Si DB with Si_2O backbonding near the HfO2/Si(001) interface, 0.4 Å into the Si from interface 1, the upper (001) face of Si against HfO2, total charge 0, reaction: Si-H + H′2 → Si-H′ + HH′; r²SCAN (remark: one path at one site in one model; the products have a lower arrangement; the same calculation in HSE06 missed its lab check); energy of the final state relative to the neutral passivated site alone and H2 in the gas: 0.37 eV